Calculated properties

We ran r2SCAN on L12 Pd$_3$Sn (space group Pm$\bar{3}$m) and found that its magnetic moment is 0.00 μ_B/atom.